compound & case & method & remark & C_Q(⁷¹Ga) [MHz] \\
\hline
reduced-density amorphous InGaZnO₄ (ρ = 5.53 g cm⁻³) & Ga atom (bonded to 4 O; 3.87 Å from the defect) at interstitial H (charge -1; as H on metal; nearest metals Ga at 1.6 Å, In at 2.5 Å, In at 2.5 Å, Zn at 2.6 Å and Ga at 2.6 Å) & HSE06 on r2SCAN geometries & such values missed their lab check; a learned potential made the glass; usually not the lowest form at this charge & 21.0 \\